a free-standing (111) film of 10 cation layers cut from polar orthorhombic (Pca21) HfO2, polar axis c, with 1 × (F⁻ added on the positive face and O replaced by F on the negative face) per 45 Å² cell
functional: r2SCAN+rVV10
remark: not checked against measurements
effective coordination number CN_eff for cation plane 7, starting from the surface with positive polarization charge: 6.8
effective coordination number CN_eff for cation plane 8, starting from the surface with positive polarization charge: 6.8
effective coordination number CN_eff for cation plane 9, starting from the surface with positive polarization charge: 6.8
effective coordination number CN_eff for cation plane 10, starting from the surface with positive polarization charge: 5.9

slab model of the orthorhombic Pca21 ZrO$_{2}$ (101) surface (free-standing, 8 cation layers), peroxide-type oxygen adsorption on both sides, 1 O per side per 37 Å² cell, polar c-axis
functional: r2SCAN+rVV10
remark: not checked against measurements; it may have no barrier to the lower form; only metastable
effective coordination number CN_eff for cation plane 7, starting from the surface with positive polarization charge: 6.0
effective coordination number CN_eff for cation plane 8, starting from the surface with positive polarization charge: 5.5

unsupported 8-cation-layer Hf$_{0.5}$Zr$_{0.5}$O$_{2}$ (011) slab cleaved from the monoclinic P21/c phase, hafnium planes alternating with zirconium planes, each surface having 1 oxygen atom(s) per 38 Å² cell replaced with 2 chlorine atoms apiece
functional: r2SCAN+rVV10
remark: not checked against measurements
CN_eff (cation layer 7 from the higher-E$_{vac}$ side): 6.5
CN_eff (cation layer 8 from the higher-E$_{vac}$ side): 5.8